First-principles data

formula  case  method  remark  total energy of the corresponding bulk phase relative to the bulk m-phase (P21/c) [meV per cation]
unsupported 6-cation-layer ZrO<sub>2</sub> (001) slab cleaved from the centrosymmetric orthorhombic Pbcn phase  pristine surface, indexed using lattice parameters 5.0, 5.6 and 5.2 Å  r2SCAN+rVV10  not checked against measurements  142.5